We ran WC on the (11-20) surface of Be3ZnS2Se2 (R3m) (3.6 Å film) and found that its IP is 6.62 eV.
When a nanosheet of rhombohedral diantimony tritelluride (R3̄m) (1 layer thick) is calculated with PBE+D3(BJ), the IP is 4.89 eV.